Simulation summary

* InAlSe3 in R32, rhombohedral, at the lattice parameters of InAlS3: HSE calculated Eg^dir 2.343 eV
* Cs2SiClBr5 in I4mm: GGA-PBEsol average volume per atom 32.5 A^3/atom
* ordered Mg0.25Cd0.25Hg0.5Se in Cm, monoclinic: r²SCAN frequency of the lowest Γ-point optical mode (negative values denote imaginary frequencies) 19.53 1/cm
* Cu2Al3 in P-3m1: PET-OMat-S (machine-learned potential) enthalpy of formation -0.17 eV per atom
* ordered AuIn0.5Ga0.5S2 in I-4, tetragonal: HSE average volume per atom 22.7 A^3/atom
* AuFe2Zn in P4/mmm: MN12-SX N(E) within ~0.2 eV of EF 0.241 states/eV per atom, spin polarization around the Fermi energy -37.00 %, maximum spin magnetic moment on a single atom 3.173 μB
* Fe6Pt4NiPd in I4/mmm: EAM (force field) modulus of rigidity (Hill average) 52.39 GPa, Young's modulus E in the Hill approximation 143.2 GPa, maximum zone-centre vibrational frequency of the computational cell 247.9 1/cm, enthalpy of mixing ΔH_mix from the P4/mmm end members Fe3Pt2Pd and Fe3Pt2Ni 8.541 meV per atom, ν_VRH 0.366, longitudinal wave speed cL in a polycrystal 4.218 km/s
* Pb7Se5Te2 in R-3m, rhombohedral: r²SCAN enthalpy of formation -0.63 eV per atom
* TiMoCAs in P63mc: r²SCAN N(E) within ~0.2 eV of EF 0.462 states/eV per atom
* HfMg5 in P2/m, monoclinic: r²SCAN N(E) within ~0.4 eV of EF 0.585 states/eV per atom
* TaMoCN in Pmm2: r²SCAN (remark: doubtful) intrinsic resistivity at 300 K 17.3 μΩ-cm
* YAgS2 in P2/m, monoclinic: rev-vdW-DF2 (remark: doubtful: it includes the strain energy of another functional's geometry) enthalpy of formation -1.45 eV per atom